When HfVSi4 (Amm2) is calculated with PET-OMat-S (machine-learned potential), the mean atomic volume is 14.8 A^3/atom.

We ran DFT (PBE) on PdFe3N (Pm-3m, no. 221) and found that its net spin moment is 1.65 μB per atom.